Within r²SCAN, Mn4Fe7RhSi4 in P-43m (remark: doubtful: it includes the strain energy of another functional's geometry) is found to have a ΔH_mix relative to MnFe2Si (Fm-3m) and MnRh2Si (Fm-3m) of 13.76 meV atom⁻¹.